DFT results

| Crystal | Space group | Theory | Depth of the Eu²⁺ 5d level below the conduction band minimum [eV] |
|---|---|---|---|
| CaLi$_2$O$_2$ | P$\bar{3}$m1, No. 164 | r2SCAN+U, at the excited state's structure | 0.94 |